DFT results

With MS-PBEl, we obtain for ZnCdHg3STe4 (space group Cm) a computed band gap of 0.00 eV.
Calculations on a neutral As vacancy (site 1 of 5) in Ga4B2As5Sb (space group P3m1) (36-atom cell, from the pure elements) with DFT-PBEsol yield an energy of formation of 3.54 eV.
With DFT-HSE06, we obtain for Sn$_{3}$Ge$_{8}$Si (space group Pmm2, no. 25) a computed gap between the highest occupied and lowest unoccupied levels of 0.044 eV.
Calculations on the (11$\bar{2}$0) face of TiTa$_{2}$NbMo$_{4}$ (space group R$\bar{3}$m, no. 166) (9.0 Å thick film) with DFT-r2SCAN yield a mean distance to the closest neighbouring atom of 2.710 Å, an extent of the slab's atomic coordinates along the surface normal of 6.738 Å and a shortest interatomic distance d$_{min}$ of 2.674 Å.
With DFT-r2SCAN, we obtain for N-site C (C$_{N}$) (next to 3 Al and 1 In) in In$_{3}$Al$_{4}$N$_{7}$ (space group Imm2, no. 44) (sublattice concentration 1/14) an a of 3.283 Å, a unit cell dimension b of 23.45 Å, a lattice parameter c of 4.565 Å, an average distance from the dopant site to its 4 nearest neighbors of 2.034 Å and a ΔV$_{atom}$/V$_{atom}$ of 1.187 %.
With DFT (LDA), we obtain for Cs2MnSe2 (space group Ibam) (remark: not the ground state) a largest on-site spin moment of 4.653 Bohr magnetons.
Calculations on Mg2Rh5AlB2 (space group P4/mbm) with DFT-PBEsol yield a B$_{0}$ of 198 GPa.
With DFT (LDA), we obtain for the (11$\bar{2}$0) face of Ti$_{2}$AlC (space group R3m, no. 160) (6.1 Å thick film) a density of electronic states g(E) within roughly 0.2 eV on either side of the Fermi level of 0.843 states/eV per atom.
With DFT (LDA), we obtain for the (100) face of CrFeCo$_{2}$ (space group I$\bar{4}$m2, no. 119) (3.5 Å thick film) a density of electronic states g(E) within roughly 0.2 eV on either side of the Fermi level of 1.723 states/eV per atom, a spin polarization ratio near the Fermi energy of 3.00 % and a largest on-site spin moment of 3.617 Bohr magnetons.
Calculations on Ca$_{3}$As$_{2}$P (space group P$\bar{6}$2m, no. 189) with DFT-PBEsol yield a density of electronic states g(E) within roughly 0.4 eV on either side of the Fermi level of 0.115 states/eV per atom.
Calculations on a neutral Ge-on-Si antisite defect (Ge$_{Si}$) (site 1 of 5) in Ru$_{8}$GeSi$_{7}$ (space group P4/mmm, no. 123) (32-atom supercell) with HISS yield a density of electronic states g(E) within roughly 0.4 eV on either side of the Fermi level of 0.117 states/eV per atom.
With revTPSS, we obtain for B$_{5}$N$_{3}$As$_{2}$ (space group Cm, no. 8) (remark: doubtful: it includes the strain energy of another functional's geometry) an enthalpy of formation of -0.15 eV per atom.
With PET-OMat-S (machine-learned potential), we obtain for Ba-site Sr (Sr$_{Ba}$) in BaPbSn$_{2}$O$_{6}$ (space group Pmm2, no. 25) (sublattice concentration 1/4) a substitutional energy of -0.10 eV.
Calculations on a neutral Ce-site vacancy (V$_{Ce}$) in NaCl-type CeO (32-atom simulation cell, Ce-rich chemical potentials) with DFT-HSE06 (remark: doubtful: it includes the strain energy of another functional's geometry) yield an energy of formation of 2.31 eV.
With MACE-MPA-0 (machine-learned potential), we obtain for Sc$_{2}$Ta$_{3}$C$_{4}$ (space group C2/m, no. 12) (remark: without LO-TO splitting) an ω$_{max}$(Γ) of 648 cm-1.
With DFT-r2SCAN, we obtain for the (11$\bar{2}$0) face of hexagonal HfB$_{2}$ (10.9 Å thick film) an E$_{vac}$ − E$_{F}$ of 4.47 eV. In the lab, HfB2 (P6/mmm) shows a work function of 3.85 eV.